DFT results

At the r2SCAN level, LaZn10Al [I41/amd] shows a net magnetization of 0.0 Bohr magnetons per atom.
At the r2SCAN+rVV10 level, the (1 0 0) surface plane of cubic antiperovskite Ca3GeO [No. 221] (remark: may be polar) shows a surface formation energy of 1.2 J/m^2.
According to r2SCAN+rVV10, hexagonal SnNaP [No. 186] (temperature: 300) has a max. principal κ_L (300 K, BTE, r2SCAN) of 5.04 W m⁻¹ K⁻¹, a direction-averaged phonon thermal conductivity of the isotopically pure crystal at 300 K from the Boltzmann transport equation with r2SCAN of 4.07 W m⁻¹ K⁻¹, a four-phonon contribution to the total scattering rate of heat-carrying phonons at 300 K (BTE, r2SCAN) of 15.0 %, a phonon mean free path at 50% cumulative lattice thermal conductivity at 300 K (BTE, r2SCAN) of 23.6 nm, a lattice contribution to the thermal conductivity along a at 300 K (Boltzmann transport, r2SCAN functional) of 5.04 W m⁻¹ K⁻¹ and a b-axis lattice thermal conductivity at 300 K from the Boltzmann transport equation with r2SCAN of 5.04 W m⁻¹ K⁻¹.
At the r2SCAN level, rhombohedral InMg4AsSe4 [No. 160] shows a theoretical energy gap of 1.5 eV.
At the vdW-DF-cx level, tetragonal Re2Si3 [No. 139] shows a net magnetization of 0.0 Bohr magnetons per atom.
According to DD-r2SCANH with spin-orbit coupling, weissbergite (TlSbS2) [P-1] has a theoretical energy gap of 2.2 eV. Measurements on it find a band gap of 1.54 eV (300 K, indirect, electroabsorption).
According to r2SCAN+U, Sr(VO)2(PO4)2 [Fdd2] has a bulk modulus K of 117 GPa.
According to r2SCAN+U, orthorhombic Mn2CuP2N5 [No. 36] has a crystallographic density D_x of 4.74 g/cm³.